Simulation summary

According to hybrid DFT (HSE06), W on Zr's site in monoclinic ZrO2 [P21/c] (charge +1, spin 1/2, about C1 symmetry, nucleus: Zr with 7 O at 2.05 to 2.27 Å, 3.44 Å from the atom with the most spin) (remark: not checked against measurements) has a quadrupolar coupling constant of ⁹¹Zr of -25.6 MHz and a quadrupolar asymmetry parameter η<sub>Q</sub> of 0.42.